β-Si3N4(0001) with 6.0 F and 6.0 NH per nm², band of the antisymmetric Si-N stretch of NH bonded to two Si (mixed with the bend of NH bonded to two Si; motion of the slab's own bonds; 9 modes per cell), 1.5 nm² cell by r²SCAN+rVV10 → mean length of the bonds involved in the stretch 1.696 angstrom, Cartesian interatomic force constant along the bond 22.2 eV/Å², contrib. of named motion to band 56 %
amorphous HfO2 with 6.7×10¹⁴ OH/cm², MoCl5 adsorbed on a full inhibitor layer of aniline (bound by aniline + OH* → C6H6N* + H2O; 4.2 per nm²), 1.19 nm² cell by transition-state theory on optB88-vdW//r²SCAN+rVV10 (remark: not checked against measurements; one patch of a glass that a learned potential made; the adsorbed precursor is ionized, so this holds only at about one per cell; with estimated vibrations) → molecular desorption activation energy from the local Arrhenius slope at 400 °C 0.85 eV, lg(k_des/s⁻¹), molecular desorption, T = 250 °C 8.3, lg(k_des/s⁻¹), molecular desorption, T = 400 °C 10.2, lg(k_des/s⁻¹), molecular desorption, T = 550 °C 11.3
Σ53 (6-41)[11-2] symmetric tilt grain boundary in bcc W by DFT-r2SCAN (remark: not checked against measurements) → interfacial work of separation 4.91 J/m^2
gas-phase dissociative electron attachment e⁻ + SnMe2(NH2)2 → SnMe2(NH2)⁻ + NH2 by r²SCAN-D4//ωB97X-D3(BJ) (remark: not checked against measurements) → minimum energy thermochemically required for the reaction at 0 K 1.41 eV
gaseous Ta(allyl)Cl4⁻, doublet, anion of: (allyl)tetrachlorotantalum by ωB97X-D3(BJ) → smallest Cl-Ta-allyl angle 92 degrees, largest Cl-Ta-allyl angle 119 degrees
two-atom system of uncharged Ni and Zn in free space, lowest electronic state found, relative to the separate atoms by scalar-relativistic MP2 (remark: not checked against measurements) → E_int at R = 0.7 Å 412.9 eV, E_int at R = 0.8 Å 249.1 eV, E_int at R = 0.9 Å 149.5 eV, E_int at R = 1 Å 91.45 eV, E_int at R = 1.1 Å 56.38 eV, E_int at R = 1.2 Å 34.89 eV
low-density amorphous InGaZnO4 (mass density 4.75 g/cm³) containing an O_i defect, at a site where it rests at charge 0 as a peroxide ion, with O bonded to In at 2.17 Å, In at 2.25 Å, and O bonded to Zn at 2.09 Å, In at 2.16 Å by HISS (remark: a learned potential made the glass; not checked against measurements, and a related check on crystals missed; a single hole may be bound too weakly; one site in one model; includes a lasting rearrangement of the glass) → (-1/0) CTL below the CBM 0.68 eV, (-2/-1) CTL below the CBM 1.96 eV, acceptor ionization energy (-1/0) 2.96 eV, (-2/-1) CTL above the VBM 1.69 eV
a-In–Ga–Zn–O with cation ratio In:Ga:Zn = 4:2:3, O atom (bonded to 3 In; 3.11 Å from the defect) at an O vacancy holding one H (charge -1; as H on metal; the missing O was bonded to 1 In, 1 Ga and 1 Zn; nearest metals Zn at 1.8 Å, In at 1.8 Å, In at 2.8 Å, In at 2.9 Å and Ga at 3.1 Å) by DFT-r2SCAN (remark: such values missed their lab check; a learned potential made the glass; metals trap two of the electrons, and in HSE06 such forms are almost never as stable as charge +1) → ¹⁷O quadrupole coupling C_Q (eQV_zz/h) 3.56 MHz, quadrupolar asymmetry 0.34